Simulation summary

AlFe6Zr5 [Immm] by r²SCAN with spin–orbit coupling => orbital moment μL of Al for b-axis magnetisation -0.004 μB, Al orbital moment for magnetization along the c axis -0.003 μB
IrAgSr2O6 [P-1] by r2SCAN => antiferromagnetic ordering temperature 103 K, spin-wave velocity vsw (maximum) 16 km s⁻¹
SnHgRb2Te4 [I-42m] by r²SCAN+rVV10 => unsigned quadrupole coupling constant (QCC) of Hg 53.9 MHz, max. NQR freq. (Hg) 26.9 MHz
CdK2P2O7 [C2/c], for T = 300 K by r2SCAN => single-grain lattice thermal conductivity κl (a axis, 100 nm grain) 1.4 W m-1 K-1, grain-interior phonon thermal conductivity parallel to b at 100 nm grain size 1.3 W m-1 K-1, single-grain lattice thermal conductivity κl (c axis, 100 nm grain) 1.4 W m-1 K-1
ZnLa6Ge2S14 [P3], electrons in the conduction band by HSE06 with spin–orbit coupling => (PF/τ)_max (900 K) 19 ×10¹⁰ W/(m K² s)
K4Ce3AgS8 [R-3m] by r²SCAN+rVV10 => silver 4d density of states at the Fermi energy per eV per silver atom 0.010, cerium 5d density of states at the Fermi energy per eV per cerium atom 0.009, cerium 4f density of states at the Fermi energy per eV per cerium atom 4.82, sulfur 3p density of states at the Fermi energy per eV per sulfur atom 0.006
YLa3O6 [R-3], vanadium-for-Y substitution, Wyckoff position 3a (0, 0, 0) by r²SCAN with HSE06 band edges => ZPL energy for electron capture by the +2 charge state 3.04 eV, dFC (electron capture, initial charge state +2) 0.91 eV, mean phonon energy ħω for electron capture at q = +2 68 meV, S (Huang–Rhys, lower bound) for e⁻ capture at q = +2 13.5, classical electron capture barrier ΔEb (initial charge +2) 1.25 eV, peak photon energy emitted if electron capture by the +2 charge state is radiative 2.13 eV
Ag4TeO5 [I4/m], valence-band holes by HSE06 with spin–orbit coupling => thermopower at 600 K for a doping level of 1e+18 cm⁻³ 798 uV/K, thermopower at 600 K for a doping level of 1e+19 cm⁻³ 632 uV/K, thermopower at 600 K for a doping level of 1e+20 cm⁻³ 435 uV/K, thermopower at 600 K for a doping level of 1e+21 cm⁻³ 239 uV/K
Bi4V2O11 [P-1], Ni on V's site by r²SCAN with HSE06 band edges => number of unpaired electrons (q = +3) 2
In7Mg [Fm-3m] by r2SCAN => ΔE_hull 20 meV/atom
C15H10ClFO [P-1] by r²SCAN+rVV10 shifted to the HSE06 gap => theoretical excess of the optical onset over the energy gap 0.14 eV
Tl3Y5 [P6_3/mcm] by r2SCAN => width of the energy range where the principal components of Re ε differ in sign 0.00 eV